Formula, Symmetry, System, Functional, Remark, Result
Fe2AlB2 MAB phase, -, "(100) face, 8.7 Å thick film", GGA-PBEsol, -, average DOS within approximately ±0.2 eV of the Fermi level 0.664 states/eV per atom; degree of spin polarisation around EF -10.04 %; largest atomic spin magnetic moment 1.031 Bohr magnetons
C54 titanium disilicide, Fddd, "(100) face, 4.7 Å thick film", DFT-LDA, -, average DOS within approximately ±0.2 eV of the Fermi level 0.625 states/eV per atom
Mn2RuGe, Ama2, "(100) face, 4.1 Å thick film", RPBE, -, average DOS within approximately ±0.2 eV of the Fermi level 0.985 states/eV per atom; degree of spin polarisation around EF -10.60 %; largest atomic spin magnetic moment 2.877 Bohr magnetons
NiPt, -, "(110)-oriented slab, approximately 8 Å thick, {100} in cubic notation, with tin replacing the outermost platinum", GGA-PBEsol, -, average DOS within approximately ±0.2 eV of the Fermi level 1.094 states/eV per atom
NiAl3, Pnma, "(010) surface, 11.0 Å film", optB88-vdW, -, average DOS within approximately ±0.2 eV of the Fermi level 0.342 states/eV per atom
YPd2Sb2, P4/nmm, "(100) face, 6.7 Å thick film", GGA-PBE, -, average DOS within approximately ±0.2 eV of the Fermi level 0.400 states/eV per atom
aluminum, -, "(111)-oriented slab, around 12 Å in thickness", GGA-PBE, "doubtful: the k-mesh, or the interpolation on it, may be too coarse", average DOS within approximately ±0.2 eV of the Fermi level 0.472 states/eV per atom
CsCl-type MgRh, Pm-3m, "(110) face, 4.4 Å thick film", GGA-PBE, -, average DOS within approximately ±0.2 eV of the Fermi level 1.595 states/eV per atom